DFT results

Task: estimate the r2SCAN result for monoclinic HfTiN(001) surface (C2/m) (4.8 Å film) (remark: doubtful: the average over energy may be far from the value at the Fermi level itself, and can even change the other way).
Answer: density of states within about 0.2 eV of the Fermi level 0.690 states/eV per atom

Q: What does r²SCAN+SOC give for tetragonal ErIr2Si2(100) surface (I4/mmm) (4.0 Å film) (remark: doubtful: it includes the strain energy of another functional's geometry)?
A: The surface energy is 2.10 J/m2.

Task: estimate the PBEsol result for rhombohedral In2Al3P3Sb2(11-20) surface (R3m) (6.2 Å film).
Answer: ionization potential 5.06 eV

Task: estimate the PBEsol result for Co4Fe4Pd3PtNi4 (C2/m).
Answer: volume 11.9 Å³/atom

Q: What does PET-OMat-S (machine-learned potential) give for a neutral Fe-on-Co antisite (next to 6 Co, 7 Fe and 1 Pt) in Fe5Co7Pt2 (C2/m) (28-atom cell, from the pure elements)?
A: The formation energy is 0.04 eV.

Q: What does HSE06 give for rhombohedral Co2NiCu(11-20) surface (R3m) (7.4 Å film)?
A: The theoretical band gap is 0.00 eV.

Task: estimate the PBEsol result for rhombohedral MnPt2Sn4(10-11) surface (R-3m) (11.1 Å film) (remark: doubtful).
Answer: spin polarisation near the Fermi level -21.14 %

Q: What does r²SCAN+SOC give for tetragonal HfNb2N (P4/nmm)?
A: The density of states within about 0.2 eV of the Fermi level is 0.757 states/eV per atom.

Task: estimate the PET-MAD-S 1.6 (machine-learned potential) result for monoclinic Tl3In3Ga2C6 (Pm).
Answer: volume 17.1 Å³/atom

Task: estimate the r2SCAN result for monoclinic Pt5S4 (P21/c).
Answer: density of states within about 0.4 eV of the Fermi level 0.290 states/eV per atom

Q: What does r²SCAN+D3(BJ)-ATM give for trigonal CdZn3Se2Te2(11-20) surface (P3m1) (10.5 Å film)?
A: The ionization potential is 5.52 eV.

Task: estimate the LDA result for an isolated sheet of monoclinic Nb2Sn3S7Se3 (Cm) (2 layers).
Answer: electron affinity 5.76 eV

Task: estimate the r2SCAN result for rhombohedral RbAcIn2Br6 (R3).
Answer: lattice constant a 8.418 Å and lattice constant c 20.88 Å

Task: estimate the PET-OMat-S (machine-learned potential) result for a gold-on-copper substitution (AuCu) in orthorhombic MgPdCuO4 (Imma) (1 in 4).
Answer: substitution energy 1.90 eV

Task: estimate the r2SCAN result for tetragonal FeNi5 (P4/mmm).
Answer: volume 10.7 Å³/atom

Task: estimate the HSEsol+SOC result for rhombohedral ZnInAsTe(11-20) surface (R3m) (10.7 Å film).
Answer: theoretical smallest direct gap 1.348 eV

Task: estimate the MS0 result for a hafnium-on-titanium substitution (HfTi) in trigonal Ti2Ni3Si4 (P-3m1) (1 in 8).
Answer: density of states within about 0.4 eV of the Fermi level 0.411 states/eV per atom

Task: estimate the r2SCAN result for a gold-on-copper substitution (AuCu) in hexagonal Zr3PdCu2Al3 (P-62m) (1 in 12).
Answer: substitution energy -0.71 eV

Q: What does BEEF-vdW give for hexagonal Hf4InC2As(11-20) surface (P-6m2) (8.3 Å film)?
A: The work function is 3.85 eV.

Task: estimate the HSE06 result for the (010) surface of imiterite (Ag2HgS2) (P21/c) (11.8 Å film).
Answer: surface energy 0.39 J/m2

Q: What does HSE12 give for a neutral hydrogen interstitial defect (H_{i}) in hexagonal HfPdSn (P63mc) (36-atom cell)?
A: The density of states within about 0.4 eV of the Fermi level is 0.149 states/eV per atom.

Task: estimate the r2SCAN result for a neutral missing phosphorus atom (VP) in a sheet of AsP (32-atom cell) (remark: doubtful: a missing or small moment may come from starting with too little spin, or none).
Answer: work function 5.49 eV

Task: estimate the HSE06 result for a neutral N vacancy in Ti4InBiN2 (P-6m2) (32-atom cell).
Answer: density of states within about 0.4 eV of the Fermi level 0.522 states/eV per atom

Task: estimate the r2SCAN result for a zinc-on-copper substitution (ZnCu) in orthorhombic TlCuHfSe3 (Cmcm) (1 in 6).
Answer: theoretical widest gap near the Fermi level 0.912 eV and theoretical gap between filled and empty levels 0.000 eV